First-principles data

Crystal, Functional, Remark, Result, experimental value
"fcc Al (100) grown on monoclinic Pd₅B₂ (100), fit 3", r2SCAN+rVV10, -, work of separation per unit area 3.76 J/m²; d_min (film–substrate) 2.39 angstrom, -
c-BN (100) grown on cubic BaZrO₃ (100), r2SCAN+rVV10, -, work of separation per unit area 2.63 J/m²; d_min (film–substrate) 1.38 angstrom; dipole-induced potential shift at the interface 1.91 eV, -
Fm-3m Co(111) on P63mc GaN(0001)A, r2SCAN+rVV10, this method failed a lab check: work of separation, work of separation per unit area 3.28 J/m², -
orthorhombic InS (010) grown on cubic GaAs (110), r2SCAN+rVV10, -, work of separation per unit area 1.04 J/m²; d_min (film–substrate) 2.27 angstrom; dipole-induced potential shift at the interface 1.23 eV, -
rock-salt KF (100) grown on cubic LaN (100), r2SCAN+rVV10, -, work of separation per unit area 0.819 J/m²; d_min (film–substrate) 2.73 angstrom; dipole-induced potential shift at the interface -1.41 eV, -
cubic Rb₃AuO (110) grown on cubic SrTiO₃ (110), r2SCAN+rVV10, -, work of separation per unit area 0.389 J/m²; d_min (film–substrate) 2.96 angstrom; dipole-induced potential shift at the interface -2.55 eV, -
"trigonal La₂O₂S (01-11) grown on PbFCl-type LaSF (101), fit 2", r2SCAN+rVV10, -, work of separation per unit area 1.24 J/m²; d_min (film–substrate) 2.43 angstrom; dipole-induced potential shift at the interface -1.39 eV, -
tetragonal InGaSb₂ (100) [zincblende (110)] grown on monoclinic MgWO₄ (010), r2SCAN+rVV10, -, work of separation per unit area 0.259 J/m²; d_min (film–substrate) 3.00 angstrom; dipole-induced potential shift at the interface -0.121 eV, -
"fluorite-type PrH₂ (111) grown on rhombohedral KNdTe₂ (0001), fit 2", r2SCAN+rVV10, this method failed a lab check: work of separation, work of separation per unit area 0.201 J/m², -
orthorhombic AlGaN₂ (010) [wurtzite (10-10)] grown on tetragonal YPO₄ (110), r2SCAN+rVV10, -, work of separation per unit area 0.879 J/m²; d_min (film–substrate) 1.97 angstrom; dipole-induced potential shift at the interface 0.0254 eV, -
c-BN (100) grown on tetragonal CaMoO₄ (001), r2SCAN+rVV10, -, work of separation per unit area 2.64 J/m²; d_min (film–substrate) 1.56 angstrom; dipole-induced potential shift at the interface 3.27 eV, -
cubic BaO (100) grown on mullite-type Bi₂Al₄O₉ (001), r2SCAN+rVV10, -, work of separation per unit area 0.798 J/m²; d_min (film–substrate) 2.27 angstrom; dipole-induced potential shift at the interface -1.67 eV, -
Ru (0001) on top of rhombohedral trifluoride-type AlF₃ (01−12), r2SCAN+rVV10, this method failed a lab check: a work of adhesion's change between two substrates, "interface separation energy 0.580 J/m²; min(W_sep, 2γ_metal) 0.579 J/m²; contact angle 145 °", -
Co (0001) on top of SiO₂ (0001) (quartz type), r2SCAN+rVV10, this method failed a lab check: a work of adhesion's change between two substrates, "interface separation energy 0.320 J/m²; min(W_sep, 2γ_metal) 0.322 J/m²; contact angle 151 °", "Co on SiO2: work of adhesion 0.901 J/m² (1803 K, liquid metal, in Ar, sessile drop)"
"fluorite-type PtIn₂ (111) grown on zinc-blende AlSb (111)B, fit 2", r2SCAN+rVV10, this method failed a lab check: work of separation, work of separation per unit area 1.26 J/m², -
"fcc Au (111) grown on antifluorite Na₂O (111), fit 2", r2SCAN+rVV10, this method failed a lab check: work of separation, work of separation per unit area 0.668 J/m², -
fcc Au (100) grown on trigonal La₂O₂S (0001), r2SCAN+rVV10, this method failed a lab check: work of separation, work of separation per unit area 0.910 J/m², -
orthorhombic Zn₂SnO₄ (010) [spinel (110)] grown on cubic CdS (110), r2SCAN+rVV10, -, work of separation per unit area 1.36 J/m²; d_min (film–substrate) 2.20 angstrom; dipole-induced potential shift at the interface -0.196 eV, -
L12 ScRh₃ (111) grown on apatite Ca₅P₃O₁₂F (0001), r2SCAN+rVV10, this method failed a lab check: work of separation, work of separation per unit area 1.21 J/m², -
α-Cr₂O₃ (10-11) grown on cubic BaTe (100), r2SCAN+rVV10, -, work of separation per unit area 0.895 J/m²; d_min (film–substrate) 2.55 angstrom; dipole-induced potential shift at the interface 0.906 eV, -
cubic SrTl (110) grown on orthorhombic V₃B₄ (001), r2SCAN+rVV10, -, work of separation per unit area 2.12 J/m²; d_min (film–substrate) 2.82 angstrom; work function difference (SrTl minus V₃B₄) -0.845 eV, -
columbite CaNb₂O₆ (010) grown on rhombohedral MgTiO₃ (10-14), r2SCAN+rVV10, -, work of separation per unit area 1.10 J/m²; d_min (film–substrate) 1.96 angstrom; dipole-induced potential shift at the interface 0.260 eV, -
bcc Ta (110) grown on trigonal Pd₃P₂S₈ (0001), r2SCAN+rVV10, this method failed a lab check: work of separation, work of separation per unit area 2.90 J/m², -
cubic ScPt₃ (111) grown on hexagonal Ru (0001), r2SCAN+rVV10, -, work of separation per unit area 4.87 J/m²; d_min (film–substrate) 2.76 angstrom; work function difference (ScPt₃ minus Ru) -0.170 eV, -